DFT results

formula & case & theory & remark & normal stress at 16.5% elongation [GPa] & normal stress at 17.25% elongation [GPa] \\
\hline
Σ43 (335)[1-10] symmetric tilt grain boundary in fcc Cu & stretched perpendicular to the GB plane at 0 K, in-plane lattice parameters fixed, bicrystal of 44 sites, 2.5 Å minimum width, GBs 12 Å apart, energy cutoff of 450 eV, strain measured from the undoped bicrystal length, tension taken as positive & DFT (PBEsol) & the cell's two boundaries interact & 19.0 & 19.3 \\